Compound & System & Theory & Remark & Result \\
\hline
low-density a-InGaZnO$_4$ (ρ = 5.24 g/cm³) & Zn atom (bonded to 3 O; 2.57 Å from the defect) at an O vacancy (charge 0; the missing O was bonded to 2 In and 2 Zn; nearest metals In at 2.1 Å, In at 2.1 Å, Zn at 2.5 Å, Zn at 2.6 Å and Ga at 3.7 Å) & HSE06 on r²SCAN geometries & such values missed their lab check; a learned potential made the glass; includes a lasting rearrangement of the glass & ⁶⁷Zn quadrupolar coupling constant C_Q 48.3 MHz \\
amorphous InGaZnO_x (In/Ga/Zn molar ratio 1/1/2) & Zn atom (bonded to 4 O at 1.94 to 2.10 Å), defect-free, melt-quenched sample 6 & r2SCAN & such values missed their lab check; a learned potential made the glass; the sign means little, as η is near 1 & ⁶⁷Zn quadrupolar coupling constant C_Q 17.4 MHz; asymmetry parameter η of the electric field gradient tensor 1 \\